Pt6Li3Pd (No. 6) by PET-OMat-S (machine-learned potential) → bulk modulus 149 GPa